Computed values

Sc2RuCu2 in I4/mmm by DFT-r2SCAN → DOS at the Fermi level 0.41 per eV per atom
Hf4Ru3Cu in Pmmm by DFT-r2SCAN → DOS at the Fermi level 0.46 per eV per atom
Sc3Ni2In in P4/mmm by DFT-r2SCAN → DOS at the Fermi level 0.61 per eV per atom
CaAlC in R-3m by r2SCAN+rVV10 → DOS at the Fermi level 0.25 per eV per atom
La2NiSn in Pnma by DFT-r2SCAN → DOS at the Fermi level 0.48 per eV per atom
Ce2AmN3 in Immm by DFT-r2SCAN → DOS at the Fermi level 1.16 per eV per atom
Zr3Ni6Ga2 in Im-3m by DFT-r2SCAN → DOS at the Fermi level 0.85 per eV per atom
SrRhPdSi2 in I-4m2 by DFT-r2SCAN → DOS at the Fermi level 0.58 per eV per atom
Er5Si3 in P6_3/mcm by DFT-r2SCAN → DOS at the Fermi level 0.47 per eV per atom
HfRh2Si2 in I4/mmm by DFT-r2SCAN → DOS at the Fermi level 0.34 per eV per atom
BaScSb in P4/nmm by r2SCAN+rVV10 → DOS at the Fermi level 0.57 per eV per atom
Rh14IrZn in Amm2 by DFT-r2SCAN → DOS at the Fermi level 1.22 per eV per atom
PtBi2Te in R-3m by r2SCAN+rVV10 → DOS at the Fermi level 0.48 per eV per atom
Y4GaS3 in I4/mmm by DFT-r2SCAN → DOS at the Fermi level 0.23 per eV per atom
LaCuGe3 in P2/m by DFT-r2SCAN → DOS at the Fermi level 0.22 per eV per atom
LaAgZnGa2 in I-4m2 by DFT-r2SCAN → DOS at the Fermi level 0.35 per eV per atom
Ag8Ga2Al in C2/m by DFT-r2SCAN → DOS at the Fermi level 0.27 per eV per atom
Sc8IrPd2 in C2/m by DFT-r2SCAN → DOS at the Fermi level 0.80 per eV per atom
Mg2Ni12Si7 in P-6 by DFT-r2SCAN → DOS at the Fermi level 0.46 per eV per atom
Sc2Hf4C3S3 in C2/c by DFT-r2SCAN → DOS at the Fermi level 0.36 per eV per atom
TaVRhPt in Pmmm by DFT-r2SCAN → DOS at the Fermi level 0.56 per eV per atom
UCuAsN in P4/nmm by DFT-r2SCAN → DOS at the Fermi level 0.39 per eV per atom
Ta5NbC6 in C2/m by DFT-r2SCAN → DOS at the Fermi level 0.28 per eV per atom
Rb7RhO6 in Ibam by DFT-r2SCAN → DOS at the Fermi level 0.60 per eV per atom